Fe₃Ge (#221) by LDA => local orbital moment on the most magnetic species 0.073 Bohr magnetons
MnPtNi₂ (#123) by PBEsol => local orbital moment on the most magnetic species 0.083 Bohr magnetons, polycrystalline Poisson's ratio ν (Hill average) 0.291, aggregate compressional wave velocity V_P 5.281 km/s, aggregate shear-wave velocity V_S 2.866 km/s, θ_D^el 414.5 K
CoPt3 (Cmmm) by r2SCAN => local orbital moment on the most magnetic species 0.080 Bohr magnetons, polycrystalline Poisson's ratio ν (Hill average) 0.319, aggregate compressional wave velocity V_P 4.532 km/s, aggregate shear-wave velocity V_S 2.336 km/s, θ_D^el 319.0 K
Hf₃VCo₄ (#123) by r2SCAN (remark: doubtful) => local orbital moment on the most magnetic species 0.059 Bohr magnetons
CrRh₃ (#221), +2% biaxial strain in (001), no Poisson relaxation by PBEsol => local orbital moment on the most magnetic species -0.001 Bohr magnetons, strain energy 19.08 meV atom⁻¹, mean in-plane stress (negative in compression) 11.22 GPa
RbMnTe₂ (#119) by LDA => local orbital moment on the most magnetic species 0.096 Bohr magnetons
CoPd₂ (#71), +2.25% biaxial strain parallel to (001) by PBEsol => local orbital moment on the most magnetic species 0.108 Bohr magnetons, mean in-plane stress (negative in compression) 7.062 GPa
Sc₂MnFeIr₂Al₂ (#115) by r2SCAN+rVV10 (remark: doubtful) => local orbital moment on the most magnetic species 0.026 Bohr magnetons